1. Pt<sub>2</sub>SSe<sub>2</sub>Te (Cm, no. 8): PET-MAD-S 1.6 (machine-learned potential) (remark: without LO-TO splitting) top optical phonon 281 cm-1
2. Al<sub>2</sub>AgNi (R-3m, no. 166): MACE-MPA-0 (machine-learned potential) (remark: without LO-TO splitting) top optical phonon 270 cm-1
3. GaLiSSe (Pmn2<sub>1</sub>, no. 31): PBEsol (remark: without LO-TO splitting) top optical phonon 386 cm-1
4. Ni<sub>2</sub>GeSi (P2<sub>1</sub>/m, no. 11): PET-OMat-S (machine-learned potential) (remark: without LO-TO splitting) top optical phonon 374 cm-1
5. PdPtSi<sub>2</sub> (Pmn2<sub>1</sub>, no. 31): LDA (remark: without LO-TO splitting) top optical phonon 408 cm-1
6. AlGa<sub>2</sub>P<sub>2</sub>As (P3m1, no. 156): SevenNet-0 (machine-learned potential) (remark: without LO-TO splitting) top optical phonon 392 cm-1
7. PdFeV<sub>2</sub> (P4/mmm, no. 123): PET-OMat-S (machine-learned potential) (remark: without LO-TO splitting) top optical phonon 297 cm-1
8. RhCoAl2 (P4/mmm): PET-OMat-S (machine-learned potential) (remark: without LO-TO splitting) top optical phonon 403 cm-1
9. NiRuGe<sub>2</sub> (Pmn2<sub>1</sub>, no. 31): PBEsol (remark: without LO-TO splitting) top optical phonon 311 cm-1
10. TaScC<sub>2</sub> (R-3m, no. 166): PBEsol (remark: without LO-TO splitting) top optical phonon 716 cm-1
11. CdFeNa<sub>2</sub>As<sub>2</sub> (P-4m2, no. 115): SevenNet-0 (machine-learned potential) (remark: without LO-TO splitting) top optical phonon 175 cm-1
12. Cd5SSe2Te2 (R3m): PBE (remark: without LO-TO splitting) top optical phonon 258 cm-1
13. Sn<sub>2</sub>Ge<sub>3</sub>S<sub>2</sub>Te<sub>3</sub> (Cm, no. 8): PET-MAD-S 1.6 (machine-learned potential) (remark: without LO-TO splitting) top optical phonon 254 cm-1
14. In5Sb4Bi (R3m): SevenNet-l3i5 (machine-learned potential) (remark: without LO-TO splitting) top optical phonon 152 cm-1
15. Bi<sub>2</sub>Te<sub>2</sub>S (R-3m, no. 166), nanosheet, 1 layer: PBE+D3(BJ) (remark: without LO-TO splitting) top optical phonon 229 cm-1
16. Ti<sub>4</sub>CN<sub>3</sub> (P4/mmm, no. 123): PET-OMat-S (machine-learned potential) (remark: without LO-TO splitting) top optical phonon 626 cm-1
17. kesterite ZnAg<sub>2</sub>SiSe<sub>4</sub>: PBE (remark: without LO-TO splitting) top optical phonon 372 cm-1
18. ZrHf<sub>2</sub>S<sub>3</sub>Se<sub>3</sub> (Cm, no. 8): PET-OMAD-S+D3(BJ) (machine-learned potential) (remark: without LO-TO splitting) top optical phonon 320 cm-1
19. BiSbSeTe2 (C2/m): MACE-MPA-0+D3(BJ) (machine-learned potential) (remark: without LO-TO splitting) top optical phonon 174 cm-1
20. PdPtFe<sub>2</sub> (P4/mmm, no. 123): EAM (force field) (remark: without LO-TO splitting) top optical phonon 240 cm-1
21. Cs2HF (R-3m): SevenNet-0+D3(BJ) (machine-learned potential) (remark: without LO-TO splitting) top optical phonon 548 cm-1
22. SnCdSb<sub>2</sub> (P3m1, no. 156): PBEsol (remark: without LO-TO splitting) top optical phonon 182 cm-1
23. InAlBAs3 (P3m1): PBE (remark: without LO-TO splitting) top optical phonon 591 cm-1
24. Nb<sub>4</sub>CN<sub>2</sub> (I-4m2, no. 119): PET-OMat-S (machine-learned potential) (remark: without LO-TO splitting) top optical phonon 605 cm-1